{"formula": "SiO2(101) (α-cristobalite, 4.9 single silanols/nm²)", "case": "band of the O-H stretch of hydrogen-bonded OH bonded to Si (one mode per cell) at the reacting site after the step O-HfCl3* + MeNH2 → O-HfCl2(NHMe)* + HCl (earlier: HfCl4 binds at O-H and loses Cl as HCl), cell area 1.6 nm²", "xc": "rev-vdW-DF2", "remark": "not checked against measurements; the product may have lower forms", "IIR per cell (E ⊥ surface) [km/mol]": 270}